Computed values

When orthorhombic PtTiSi₂ (010) (space group Pmn2₁, No. 31) (11.1 Å thick) is calculated with BEEF-vdW (remark: doubtful: it includes the strain energy of another functional's geometry), the surface formation energy is 1.6 J m⁻². We ran r2SCAN+rVV10 on monoclinic ZnNiRh₄ (010) (space group C2/m, No. 12) (11.8 Å thick) and found that its surface formation energy is 3.0 J m⁻². When tetragonal yttrium oxide chloride (100) (space group P4/nmm, No. 129) (7.7 Å thick) is calculated with MACE-MPA-0 (machine-learned potential), the surface formation energy is 0.7 J m⁻². When orthorhombic PtSr₂H₆ (110) (space group Cmce, No. 64) (7.7 Å thick) is calculated with vdW-DF-cx (remark: doubtful: it includes the strain energy of another functional's geometry), the surface formation energy is 0.8 J m⁻². When monoclinic Hf₅CN₄ (100) (space group C2/m, No. 12) (18.5 Å thick) is calculated with optB88-vdW (remark: doubtful: it includes the strain energy of another functional's geometry), the surface formation energy is 2.8 J m⁻². We ran PBEsol on tetragonal PbCs₂Cl₂Br₂ (001) (space group I4/mmm, No. 139) (8.9 Å thick) and found that its surface formation energy is 0.1 J m⁻². We ran r2SCAN on the (010) surface of Cd3Hg2STe4 (space group P1) (4.5 Å film) and found that its surface formation energy is 0.2 J m⁻². When trigonal Bi₂Ti₆N (0001) (space group P-3m1, No. 164) (19.2 Å thick) is calculated with PBEsol, the surface formation energy is 1.6 J m⁻². We ran r2SCAN on tetragonal Hf₄CN (110) (space group I4₁md, No. 109) (8.0 Å thick) and found that its surface formation energy is 2.7 J m⁻². We ran r2SCAN+SOC on trigonal Zr₃Hf₂N₄ (10-11) (space group P-3m1, No. 164) (5.4 Å thick) (remark: doubtful: it includes the strain energy of another functional's geometry) and found that its surface formation energy is 2.2 J m⁻². We ran EAM (force field) on hexagonal AlCo₃ (11-20) (space group P-6m2, No. 187) (6.4 Å thick) and found that its surface formation energy is 1.8 J m⁻². We ran PBEsol on the (11-20) surface of MgIn6Sn2 (space group P-3m1) (7.8 Å film) and found that its surface formation energy is 0.4 J m⁻². We ran MS0 on tetragonal Ga₂CuAsTe₂ (100) (space group I-4m2, No. 119) (6.2 Å thick) (remark: doubtful: it includes the strain energy of another functional's geometry) and found that its surface formation energy is 0.5 J m⁻². When tetragonal CuSrGe (100) (space group I4₁md, No. 109) (8.6 Å thick) is calculated with PET-OMat-S (machine-learned potential), the surface formation energy is 0.8 J m⁻². When trigonal Al₃GaP₃As (11-20) (space group P3m1, No. 156) (7.8 Å thick) is calculated with PBEsol, the surface formation energy is 0.8 J m⁻². When tetragonal Hg₃BeS₄ (100) (space group I-42m, No. 121) (8.4 Å thick) is calculated with r2SCAN+D3(BJ), the surface formation energy is 0.7 J m⁻².